Computed values

Compound  Symmetry  System  Functional  Result
pyrite-type palladium diarsenide  -  Cu incorporated on the Pd sublattice, 1 out of 8  optB88-vdW  density of states within about 0.4 eV of the Fermi level 0.340 states/eV per atom
AlN  -  (001) film, about 8 Å thick, with Ga for the outermost Al  revPBE  ionization potential 4.02 eV
In2GaAl3As6  C2/m, no. 12  Ge incorporated on the In sublattice, 1 out of 6  LDA  density of states within about 0.4 eV of the Fermi level 0.377 states/eV per atom
Ga5AlN4As2  P3m1  neutral As vacancy (next to 3 Al and 1 Ga), 36-atom cell, from the pure elements  PBEsol  defect formation energy -0.89 eV
Sn2Ge5Si  P3m1, no. 156  B incorporated on the Si sublattice, 1 out of 4  mBJ  calculated gap between filled and empty levels 0.000 eV
InSbTe3  Cc  (010) surface, 8.2 Å film  PET-OMat-S (machine-learned potential)  surface energy 0.10 J/m²
SnSi2Ge3  I-4m2, no. 119  (100) face, film thickness: 4.1 Å, termination: H  GLLB-SC  calculated smallest direct gap 2.264 eV
Na2MnCl4  Pbam, no. 55  (010) face, 11.8-Å-thick slab  PBEsol  surface energy 0.26 J/m²